Calculated properties

crystal  method  remark  distance to the closest S atom at the transition state for the easiest surface hop [angstrom]  saddle-point height over the outermost atom of the clean surface, lowest-energy hopping path [angstrom]  Bader charge at the transition state for the most favourable hop [e]  size of the adatom's Hirshfeld spin moment at the activated state of the easiest hop [Bohr magnetons]
adsorbed Cu monomer on ML 1T-PtS2  r²SCAN+rVV10  may depend on the cell and k-mesh  2.21  1.29  0.52  0.00
adsorbed Zn monomer on ML 1T-SnS2  r²SCAN+rVV10  may depend on the cell and k-mesh  2.22  0.72  0.89  0.01